DFT results

- tetragonal CoIr3 [P4/mmm, tetragonal]: LDA (VWN) calculated electronic band gap 0.0 eV
- Sc2RuPd [Fm-3m]: vdW-DF (remark: doubtful: it includes the strain energy of another functional's geometry) formation energy per atom -0.8 eV per atom
- SnPbGe4S2Te4 [Cm], +3% biaxial strain in the (001) plane, other dimensions held: PET-OMAD-S (machine-learned potential) (remark: without LO-TO splitting) top zone-centre optical mode 194 cm⁻¹
- trigonal CsTiO6Cl [P312, trigonal], biaxial ε_∥ = +1.2%, (0001) plane: r²SCAN low-frequency dielectric constant 13
- rhombohedral ordered Mg0.4Cd0.6S0.6Se0.4 [R3m, rhombohedral]: HSE a-axis length 4.171 Å, c lattice constant 51.26 Å, mass per unit volume 4.129 g/cc, ⟨d_NN⟩ 2.538 Å, min. Se–1NN distance 2.577 Å, longest center-to-vertex distance in the Se coordination polyhedron 2.648 Å
- orthorhombic HHgOF [Pnma, orthorhombic]: r²SCAN (remark: doubtful: two programs disagree under PBEsol) lowest zone-centre optic mode frequency (negative when imaginary) -88.45 cm⁻¹
- rhombohedral CaTiO3 [R-3, rhombohedral]: HSE formation energy per atom -3.2 eV per atom; vs experiment: CaTiO3 (Pnma): formation enthalpy = -1660.6 kJ/mol, or -3.4422 eV/atom (298 K)
- In3AlN2Sb2 [Pm]: MACE-MPA-0 (machine-learned potential) formation energy per atom -0.1 eV per atom